DFT results

rev-vdW-DF2 run on HfBr2 on Hf/N-terminated HfN(100) finished: nearest surface N distance from adsorbate Hf = 2.08 Å, shortest bond from adsorbate Hf to surface Hf = 3.11 Å, nearest surface Hf distance from adsorbate Br = 2.84 Å, d_Hf–Br of the adsorbed species = 2.59 Å